DFT results

NaSe2F2 (C2/m) | hybrid DFT (HSE06) (remark: without LO-TO splitting) | highest optical phonon frequency at Γ 420 cm⁻¹
FeNi2Te4 (C2/m), (001) biaxial strain, ε_∥ = +3%, ε_⊥ = 0 | PBEsol+SOC | average DOS within approximately ±0.2 eV of the Fermi level 0.937 states/eV per atom | maximum local spin moment 2.097 μ_B | maximum magnitude of the site-projected orbital moment 0.151 μ_B
calcite calcium carbonate, under 16 GPa | hybrid DFT (HSE06) | computed minimum direct energy gap 7.430 eV
K4Cu4SeS3 (Imm2), (010) biaxial strain, ε_∥ = +2.4%, ε_⊥ = 0 | r2SCAN+D3(BJ)-ATM | computed minimum direct energy gap 0.579 eV
SrCaPt2Ga (Imm2) | HSEsol (remark: without LO-TO splitting) | highest optical phonon frequency at Γ 221 cm⁻¹
LaYV2O8 (I-4m2) | DFT (PBEsol) | v_t (polycrystal) 3.038 km/s | Debye temperature derived from elastic moduli 421.6 K
CuTi2Sb2P (Cm) | DFT (r2SCAN) | ΔH_f -0.37 eV/atom
Ru7Pd (Im-3m) | DFT (PBEsol) | volume 13.9 Å³/atom
GeSn6C (P3m1) | DFT (PBEsol) | volume 28.1 Å³/atom
Ti2V3Pd (R-3m), cell parameters taken from Ti2V3Ni | hybrid DFT (HSE06) | lowest Γ-point phonon frequency excluding acoustic modes (imaginary reported as negative) 171.3 cm⁻¹
WFe2Ni (P4/mmm), under 2.5 GPa | SOGGA | average DOS within approximately ±0.2 eV of the Fermi level 0.909 states/eV per atom | Fermi-surface average of v_F 2.465 10⁵ m/s | spin polarisation in the vicinity of the Fermi level -24.84 % | maximum local spin moment 0.946 μ_B
α-tantalum hemicarbide (P-3m1), biaxially strained by +0.8% in the (11-20) plane | DFT (r2SCAN) | a 3.126 angstrom | length of lattice vector c 4.982 angstrom | mass density 14.83 g cm⁻³ | mean nearest-neighbour distance 2.190 angstrom | shortest center-to-vertex distance in the C coordination polyhedron 2.190 angstrom | longest C bond length in the first coordination shell 2.205 angstrom [experimental value: unstrained Ta2C (P-3m1): density 15.04 g/cm³ (X-ray); unstrained Ta2C (anti-CdI2 type, P-3m1): a = 3.104, c = 4.939 Å (neutron powder diffraction)]